Computed values

GGA-PBEsol predicts that Ba3Sr3Sn2O2 (R-3m) has a calculated band gap of 0.00 eV.
GGA-PBEsol gives the Nb_Mo defect (next to 1 Mo and 7 Ta) in Ta4Mo3 (R3m) (1 out of 12) a density of electronic states g(E) within roughly 0.4 eV on either side of the Fermi level of 0.851 states/eV per atom.
r2SCAN+rVV10 gives CoC4N2H8O4 (C2/m) a magnetization M of 0.16 μB per atom.
optB88-vdW predicts that HfPt2 (I4/mmm) (remark: doubtful: it includes the strain energy of another functional's geometry) has a formation energy of -1.10 eV atom⁻¹.
SCAN+rVV10 predicts that sodium acid fluoride (Pnnm) (remark: doubtful: it includes the strain energy of another functional's geometry) has a formation energy of -2.42 eV atom⁻¹. Measurements on NaHF2 (R-3m) find a formation enthalpy of -216.6 kcal/mol, or -2.348 eV/atom (298 K).
LDA gives a two-dimensional structure of diphosphorus trisulfide (Pmn2_1) (2 monolayers) a conduction band minimum below the vacuum level of 3.76 eV.
r2SCAN+D3(BJ) predicts that Mg2Cd2Zn4AsTe7 (P1) (close pair) (remark: doubtful) has a total spin moment ms of the cell of 0.289 Bohr magnetons and a largest atomic spin magnetic moment of 0.035 Bohr magnetons.
HSE gives the Hg_In defect (11-fold site) in ScAuIn5 (P4/mmm) (1 out of 20) a density of electronic states g(E) within roughly 0.4 eV on either side of the Fermi level of 0.362 states/eV per atom.
GGA-PBEsol gives the Vac_Ag^0 defect in AgInGeSe4 (I-4) (35-atom simulation cell, with respect to the elemental phases) a defect formation enthalpy ΔHf of 1.14 eV.
HISS predicts that MgPt2Zn2Ga2 (R-3m) has a density of electronic states g(E) within roughly 0.4 eV on either side of the Fermi level of 0.200 states/eV per atom.
PBEsol+SOC gives the Ti2Fe3Pt4(001) surface (C2/m) (t_film = 7.7 Å) a density of electronic states g(E) within roughly 0.2 eV on either side of the Fermi level of 0.934 states/eV per atom, a largest atomic spin magnetic moment of 2.943 Bohr magnetons and a largest single-atom μ_orb (magnitude) of 0.083 Bohr magnetons.
HSEsol gives Y5PtZn4 (P4/mmm) a density of electronic states g(E) within roughly 0.2 eV on either side of the Fermi level of 0.593 states/eV per atom.
r²SCAN predicts that the N_i^0 defect in Y2Sc5GaN8 (C222) (cell size N_atoms = 32) has a total spin moment ms of the cell of 1 Bohr magnetons.
HSE gives Ta8Sn (I4/mmm) a density of electronic states g(E) within roughly 0.2 eV on either side of the Fermi level of 0.768 states/eV per atom.
r²SCAN gives Ca4Pd3Sb8 (P-4m2) an a-axis length of 4.463 angstrom and a c of 19.66 angstrom.
GGA-PBEsol predicts that Zr5NbB3C2 (C2/m) has a formation energy of -0.63 eV atom⁻¹.
v2-sregTM gives the (110) surface of BaSr2In3 (P4/mmm) (8.6 Å film) an electron work function of 3.19 eV.
HSE gives a neutral Cu interstitial in CdZn5SeTe5 (P3m1) (36-atom cell) (remark: doubtful) a total spin moment ms of the cell of 0.000 Bohr magnetons and a largest atomic spin magnetic moment of 0.000 Bohr magnetons.
GGA-PBEsol predicts that AgGa2AsSe2 (F222) has an a-axis length of 5.637 angstrom, a unit-cell parameter b of 5.640 angstrom, a c of 18.00 angstrom, a crystal density of 5.573 g cm⁻³, a mean nearest-neighbour (NN) spacing of 2.471 angstrom and a mean nearest-neighbour (NN) distance of selenium for a coordination number of 4 of 2.524 angstrom.
PET-OMAD-S (machine-learned potential) gives the Vac_Mg^0 defect (site 2 of 3) in Ba2Mg4In3Ga (P-4m2) (30-atom simulation cell, with respect to the elemental phases) a defect formation enthalpy ΔHf of 1.17 eV.
LDA predicts that TaNbNi2 (Imma) (remark: doubtful: it includes the strain energy of another functional's geometry) has a formation energy of -0.19 eV atom⁻¹.
HSE predicts that the InAlTe3(010) surface (Cc) (t_film = 12.9 Å) has a VBM depth below vacuum of 5.48 eV.
PBEsol+DMFT gives the F_O defect (site 3 of 5) in zinc molybdenum oxide (C2/m) (1 out of 16) a largest local d moment surviving at long times in the paramagnet of 0.807 Bohr magnetons and a maximum short-time (τ = 0) d-shell moment of 1.629 Bohr magnetons.
HSEsol gives the Vac_Ir^0 defect in Ca2IrAgC (P4/mmm) (cell size N_atoms = 30) a density of electronic states g(E) within roughly 0.4 eV on either side of the Fermi level of 0.279 states/eV per atom.
HSE gives Au3Sn2Ge2 (C2/m) (remark: doubtful: it includes the strain energy of another functional's geometry) a formation energy of 0.05 eV atom⁻¹.
v2-sregTM predicts that the (100) surface of LaIrAuGa2 (P4/nmm) (8.6 Å film) has an electron work function of 3.69 eV.
M06-SX predicts that Cu4Ni2SiGeO10 (Cm) has a largest atomic spin magnetic moment of 1.766 Bohr magnetons.
PET-OMat-S (machine-learned potential) predicts that the Vac_Ti^0 defect (site 6 of 6) in Ti6RuCu5 (P4mm) (48-atom simulation cell, with respect to the elemental phases) has a defect formation enthalpy ΔHf of 2.40 eV.
GGA-PBEsol gives Cu2GaBSeS3 (Cc) an average volume per atom of 16.7 Å^3/atom.
r²SCAN predicts that the Nb_Si defect in wurtzite-stannite copper zinc silicon selenide (1 out of 4) has a total spin moment ms of the cell of 1 Bohr magnetons and a largest atomic spin magnetic moment of 0.729 Bohr magnetons.
HSE predicts that FeBi2F8 (C2/m) has an average volume per atom of 14.9 Å^3/atom.
r2SCAN+rVV10 gives IrCuAl6 (P4/mmm) a density of electronic states g(E) within roughly 0.4 eV on either side of the Fermi level of 0.382 states/eV per atom.